Simulation summary

At the DFT (r2SCAN) level, oxygen vacancy near the a-Al2O3/a-In3GaZn2O8 interface (a-In3GaZn2O8 side of interface 1, d = 1.3 Å) (remark: one site in one model; one charge is only metastable; the glass itself may hold the carrier; a nearby site is lower; a lower state of another sort isn't counted; a lower structure may be missing; the same calculation in HSE06 missed its lab check) shows a trap energy ET − EV for the +2/0 transition, with respect to the a-In3GaZn2O8 valence band of 1.81 eV.
According to TASK, an O vacancy near the interface of amorphous HfO2 on amorphous In3GaZn2O8 (2.9 Å into the amorphous In3GaZn2O8 from interface 1, at a site bonded to 2 Ga + 2 In) (remark: one site in one model; one charge is only metastable; the glass itself may hold the carrier; includes a wider rearrangement of the stack; not converged with the cell's size; a charge may be bound only by the small cell; a lower structure may be missing; the same calculation in HSE06 missed its lab check) has a trap energy ET − EV for the +2/+1 transition, with respect to the a-In3GaZn2O8 valence band of 2.46 eV.